Calculated properties

formula & symmetry & system & method & remark & result \\
\hline
AgMg2AlSe4 & I-42m & F on Se's site, in the growth that favours it most & r²SCAN+rVV10 with HSE06 band edges & - & formation energy with Fermi level in mid gap 1.96 eV \\
monoclinic SrSiN2 & P21/c, #14 & - & DFT-r2SCAN & - & energy above hull 0.0 meV/atom; cohesive energy 5.40 eV/atom; density 4.33 g/cm³ \\
tetragonal Ba2IrO4 & I4/mmm, #139 & neutral Ir vacancy, Ir-rich regime & DFT-r2SCAN & - & formation energy 1.00 eV \\
hexagonal YMgPd & P-62m, #189 & (10-10) surface plane, terminated by Y over Pd & DFT-r2SCAN & - & surface energy 1.22 J/m2 \\
D03 TaW3 & - & (110) surface plane, terminated by TaW3 over TaW3 & DFT-r2SCAN & - & outer atoms move out from slab middle (W) -0.08 Å; outer atoms move out from slab middle (Ta) 0.02 Å \\
orthorhombic La2SiO4Se & Pbcm, #57 & Mg-for-La substitution, Wyck. 4d, x/a = 0.38, y/b = 0.54, z/c = 0.25 & r²SCAN with HSE06 band edges & further charges may be stable & transition level above valence band (0/-1) 0.80 eV; transition level below conduction band (0/-1) 2.95 eV \\
Te2SeO7 & Pmn21 & interstitial H & DFT-HSE06 & further charges may be stable & transition level above valence band (+1/-1) 2.10 eV; transition level below conduction band (+1/-1) 2.45 eV \\
cubic scandium oxide & Ia-3, #206 & vacancy–Zr complex (V_Sc–Zr_Sc) & PBE0 & - & binding energy (positive if they attract) (Zr_Sc(+1) + v_Sc(-3) → Zr_Sc–v_Sc(-2)) 1.00 eV \\
monoclinic InSiS3 & C2/m, #12 & Cl-for-S substitution, 4i site at (0.31, 0, 0.11), under the growth conditions most favorable for the defect & r²SCAN+rVV10 with HSE06 band edges & further charges may be stable & formation energy with Fermi level in mid gap 0.42 eV \\
monoclinic Cu2MgSiTe3S & Cm, #8 & Co-for-Mg substitution & r²SCAN+rVV10 with HSE06 band edges & - & zero phonon line (hole capture at charge -1) 0.99 eV; relaxation energy (hole capture at charge -1) 0.15 eV; mean phonon energy (hole capture at charge -1) 27 meV; lower bound on the Huang Rhys factor (hole capture at charge -1) 5.3; classical barrier to nonradiative capture (hole capture at charge -1) 1.23 eV; emission peak if radiative (hole capture at charge -1) 0.85 eV \\
4H-silicon carbide & P63mc, #186 & Ti–Be complex (Ti_Si–Be_Si) & DFT-r2SCAN & - & lowest energy found relative to the nearest pair (charge -2, 4.36 Å apart) 0.14 eV \\
hexagonal ordered Hf0.5Zr0.5Zn3 & P-6m2, #187 & (10-11) surface plane, terminated by 2 Zn over HfZn & DFT-r2SCAN & - & work function 4.30 eV \\
tetragonal CuZn2AlS4 & I-42m, #121 & (001) surface plane, terminated by a half-occupied layer of Zn over 2 S, from the bulk band edges & DFT-r2SCAN & - & electron affinity 2.95 eV \\
rhombohedral ordered Hf0.75Zr0.25S2 & R-3m, #166 & Hf vacancy & r²SCAN+rVV10 with HSE06 band edges & - & transition level above valence band (+2/0) 0.49 eV; transition level below conduction band (+2/0) 1.21 eV; transition level above valence band (0/-2) 1.03 eV; transition level below conduction band (0/-2) 0.67 eV; transition level above valence band (-2/-4) 1.34 eV; transition level below conduction band (-2/-4) 0.36 eV \\
monoclinic CuMn(PO4)2 & P21/m, #11 & - & DFT-r2SCAN & - & nearest neighbours (P–O) 1.50 Å; nearest neighbours (Mn–O) 1.85 Å; nearest neighbours (Cu–O) 1.86 Å \\
monoclinic CaAcAgTe3 & P21/m, #11 & Ca-on-Ac antisite defect & r²SCAN+rVV10 with HSE06 band edges & - & transition level above valence band (0/-1) 0.04 eV; transition level below conduction band (0/-1) 1.44 eV \\
triclinic CuTiPSe5 & P-1, #2 & F-for-Se substitution, site multiplicity 2, Wyckoff letter i, coordinates 0.28, 0.44, 0.67 & DFT-HSE06 & - & transition level above valence band (+1/0) 0.52 eV; transition level below conduction band (+1/0) 0.42 eV; transition level above valence band (0/-1) 0.75 eV; transition level below conduction band (0/-1) 0.19 eV \\
β-gallium oxide & C2/m, #12 & N-for-O substitution, 4i site at (0.5, 0, 0.76), under the growth conditions most favorable for the defect & r²SCAN with HSE06 band edges & - & formation energy with Fermi level in mid gap 1.99 eV \\
tetragonal Y2Ni3PdGa4 & P-4m2, #115 & (001) surface plane, terminated by Ga over NiPd & DFT-r2SCAN & - & work function 4.41 eV \\
orthorhombic Cu2HgSiS4 & Pmn21, #31 & N-for-S substitution, Wyckoff position 2a (0, 0.36, 0.09) & r²SCAN with HSE06 band edges & further charges may be stable & unpaired electrons (charge 0) 1; unpaired electrons (charge -1) 0.00 \\
VWO4 & Cmmm & neutral W vacancy, W-rich & r²SCAN+U & - & formation energy 3.27 eV \\
cubic La3Cu3Bi4 & I-43d, #220 & - & r²SCAN+rVV10 with HSE06 band edges & - & p type limit above valence band -0.50 eV; n type limit below conduction band 0.21 eV \\
rhombohedral FeGaF6 & R-3, #148 & (11-20) surface plane, terminated by 2 F over F, from the bulk band edges & r²SCAN+U & - & ionization potential 11.31 eV \\
Ca2CuZn2P3 & P63/mmc & C on P's site, site 4f at 1/3 2/3 0.07 & DD-RSH-CAM & - & transition level above valence band (0/-1) 0.02 eV; transition level below conduction band (0/-1) 0.92 eV \\
kesterite CZTSe & - & interstitial H atom & r²SCAN with HSE06 band edges & - & transition level above valence band (+1/0) 0.77 eV; transition level below conduction band (+1/0) 0.01 eV \\
2H-MoS2 & P63/mmc & Mn on Mo's site, in the growth that favours it most & r²SCAN+rVV10 with HSE06 band edges & - & formation energy with Fermi level in mid gap 1.58 eV \\
monoclinic Y2MnCoSi2C & Cm, #8 & (100) surface plane, terminated by Y over C, Y and Si and, on the other side, terminated by Si over Co & DFT-r2SCAN & - & mean surface energy 1.95 J/m²; mean tensile surface stress averaged over directions 0.8 N/m \\
triclinic TeSe & P1, #1 & Br-for-Se substitution, Wyckoff position 1a (0.5, 0.23, 0.68) & r²SCAN+rVV10 with HSE06 band edges & further charges may be stable & transition level above valence band (+1/0) 0.73 eV; transition level below conduction band (+1/0) 0.29 eV \\
orthorhombic Ba3O & Cmme, #67 & (010) surface plane, terminated by a half-occupied layer of Ba over Ba and O & r²SCAN+rVV10 & - & tensile surface stress averaged over directions 0.0 N/m \\
MgxV1−xS (x = 0.75) & Fm-3m, #225 & disordered solid solution & DFT-r2SCAN & - & mean sizes of spin moments in atomic spheres (V) 2.42 μB \\
tetragonal ordered In0.5Al0.5P & P-4m2, #115 & P vacancy & r²SCAN with HSE06 band edges & - & zero phonon line (hole capture at charge 0) 1.47 eV; relaxation energy (hole capture at charge 0) 0.31 eV; mean phonon energy (hole capture at charge 0) 26 meV; lower bound on the Huang Rhys factor (hole capture at charge 0) 12.0; classical barrier to nonradiative capture (hole capture at charge 0) 1.07 eV; emission peak if radiative (hole capture at charge 0) 1.16 eV \\
monoclinic SrP2 & P21/c, #14 & (001) surface plane, terminated by a half-occupied layer of Sr over P, from the bulk band edges & DFT-r2SCAN & - & electron affinity 2.68 eV \\